[HSE06] Pd2CuIn (space group P4/mmm): density of states N(E) averaged over approximately EF ± 0.2 eV = 0.215 states/eV per atom, avg. Fermi velocity vF = 7.689 10⁵ m/s
[PET-OMat-S (machine-learned potential)] CoMn (space group R-3m): lowest zone-centre optic mode frequency (negative when imaginary) = 112.7 cm^-1
[HSE06] Al4NAs2Sb (space group I-4), on the lattice of Ga4NAs2Sb: theoretical lowest direct bandgap = 0.815 eV
[MEAM (force field)] Pt-Ni compound PtNi5 (space group P-6m2, No. 187): volume per atom = 11.9 A^3/atom
[HSE06] VInO2 (vanadium indium oxide) (space group R-3m, No. 166) (remark: doubtful: the cells may be in different spin or electronic states, so their differences needn't come from the stated change): lowest zone-centre optic mode frequency (negative when imaginary) = 68.68 cm^-1
[r2SCAN+D3(BJ)-ATM] NaAlP2S6 (space group C2): direction-averaged hole mass mh (harmonic mean) = 1.365 mₑ
[HSE06] Mg-Y-Fe compound Mg2YFe2 (space group I4/mmm, No. 139): density of states N(E) averaged over approximately EF ± 0.2 eV = 0.557 states/eV per atom, spin polarisation near the Fermi level = -10.35 %, maximum site-projected spin moment = 3.050 μB
[HSE06] Pb3ZnS3Te (space group R3m) (remark: without LO-TO splitting): ω_max(Γ) = 294 cm^-1
[PET-OMat-S (machine-learned potential)] YIrSi3 (yttrium iridium silicide) (space group I4mm, No. 107): lowest zone-centre optic mode frequency (negative when imaginary) = 112.8 cm^-1
[LDA] Cd5ZnTe3SSe2 (space group Cm) (remark: doubtful: it includes the strain energy of another functional's geometry): formation energy from the elements = -0.46 eV per atom
[r²SCAN] HfW2Si2C5 (space group P3m1, No. 156), fixed W2TiSi2C5 cell (remark: without LO-TO splitting): ω_max(Γ) = 889 cm^-1
[rev-vdW-DF2] SiAsN (space group P2_13, No. 198) (remark: doubtful: it includes the strain energy of another functional's geometry): formation energy from the elements = 0.09 eV per atom